Calculated properties

Formula & Symmetry & System & Theory & Remark & Result \\
\hline
wurtzite ZnO with 2.08% of the anions replaced by Se & - & stress-free, Zn48O47Se cell, uniform polarization reversal through the layered hexagonal structure & r²SCAN+rVV10 & not checked against measurements & energy barrier to polarisation reversal, ΔEb 119.5 meV per formula unit; energy of the switched state relative to the initial state, with the dopant sites unchanged 0.0 meV per formula unit; spontaneous polarization Ps (half the switched charge along c) 84.6 μC cm⁻² \\
monoclinic zirconium oxide & - & platinum dopant on a zirconium site, charge -1, spin 1/2, about C1 symmetry, nucleus: O with 1 Pt at 2.12 Å and 3 Zr at 2.16 to 2.31 Å, 2.12 Å from the atom with the most spin & DD-PBE0 on HSE06 geometries & this charge is never the stable one & a_iso(¹⁷O) -7.77 MHz; uniaxial hyperfine constant b of the oxygen-17 nucleus (A∥ = a + 2b) -2.43 MHz; ¹⁷O quadrupolar coupling constant CQ -4.03 MHz; Voronoi spin population of the atom 0.011 electrons \\
the reaction Ir(acac)(CO)2* + H* → Ir(CO)2* + Hacac* on Ir(100) & - & Hacac: acetylacetone (enol), acac: acetylacetonate & r²SCAN+rVV10//rev-vdW-DF2 & the same calculation in rev-vdW-DF2 missed its lab check; the saddle is only one stage's, and another may be higher; DFT didn't follow the whole path & energy barrier measured from the isolated adsorbed reactants 1.05 eV \\
a shorted capacitor of polar (Pca21) Hf0.5Zr0.5O2 (001) between N-ended TiN(111) electrodes & - & 8 cation planes thick, ordered alloy, rock-salt TiN strained to fit the film, abrupt single-domain model, polarization counted from cubic fluorite, with 1/2 O removed for each outermost cation at its top interface & LDA on r²SCAN+rVV10 geometries & not checked against measurements; an electrode reconstructed & ΔΦBn (mean of top and bottom interfaces, up minus down polarization) -0.72 eV; energy difference between the two polarisation directions (upward minus downward) 0.49 J/m² \\
bare bixbyite Y2O3(111) & - & reaction YCl3(N2H4)* + N2H4(g) → YCl3(N2H4)2* at a top Y atom (originally bonded to 5 O), 1.94 nm² cell & HSE06-D3(BJ)//r²SCAN+rVV10 & not checked against measurements; a state may be metastable & ΔE_rxn for the ligand-uptake step -0.77 eV \\
bare Pt(111) & - & Cl atom (in Cl3MoO; bonded to Mo) of the adsorbed product of the step MoOCl4 → MoOCl3* + Cl*, coverage 0.94 per nm² & r²SCAN on r²SCAN+rVV10 geometries & the program warned about the relaxation's electronic state; the product may have lower forms; a charge-transfer final state, so the main line may lie higher & net Bader charge of the core-ionized chlorine atom, core-hole charge included 0.04 e; screening electrons gained by the adsorbate with the core hole (Bader count, which overstates charge transfer) 0.82 \\
[ReO3(C4H5O6)(H2O)] species in an aqueous medium & - & distorted octahedral, singlet, ligand bound by 1 alcohol O and 1 carboxyl O, protonated at alcohol O and carboxyl O ×2; ligand, in any protonation state: L-tartrate & B3LYP-D4/C-PCM with no outer waters & - & max. harmonic vib. freq. 3785 cm^-1 \\
atomic Cu adsorbed on Al-terminated θ-CuAl2(001) precovered with 19.2 H per nm² & - & 1.46 nm² cell & optB88-vdW//rev-vdW-DF2 & the same calculation in rev-vdW-DF2 missed its lab check on clean surfaces & formation energy referenced to solid Cu -0.09 eV \\
gas-phase reaction Ru(C2H5)Cp(CO)2 + Si(CH3)(OSiH3)3 → Ru(CH3)Cp(CO)2 + Si(OSiH3)3(CH2CH3) & - & second reactant: a molecular model of a methyl; surface modeled: a low-k organosilicate & ωB97M-V//ωB97X-D3(BJ) & - & Eckart tunneling coefficient of the highest-lying transition state at 100 °C 1; Eckart tunneling coefficient of the highest-lying transition state at 200 °C 1; Eckart tunneling coefficient of the highest-lying transition state at 300 °C 1; Eckart tunneling coefficient of the highest-lying transition state at 400 °C 1 \\
orthorhombic titanium disilicide (TiSi2) & Fddd & osmium at an interstitial site & optB86b-vdW on r²SCAN geometries & not checked against measurements & heat of solution of Os from bulk osmium 2.84 eV \\
CH2NH* → CH2N* + H* step on the (001) face of Al/Cu-terminated η2-CuAl, indexed with b < c < a & - & - & harmonic transition-state theory on rev-vdW-DF2 & this method missed its lab check on barriers & 200 °C forward rate constant, log10(k/s⁻¹) -3.1; 300 °C forward rate constant, log10(k/s⁻¹) 0.1; 400 °C forward rate constant, log10(k/s⁻¹) 2.4; log10 kb (s⁻¹ per site, unit coverages) at 300 °C 3.0; log10 of the probability of reaction per surface impingement from the gas at 300 °C -0.1 \\
amorphous oxide of In and Ga in the atomic ratio 1:2 & - & Ga atom (bonded to 4 O at 1.79 to 1.92 Å), defect-free, quenched sample 7 & HSE06 on r²SCAN geometries & such values missed their lab check; a learned potential made the glass & ⁷¹Ga NMR quadrupolar coupling parameter C_Q 30.9 MHz \\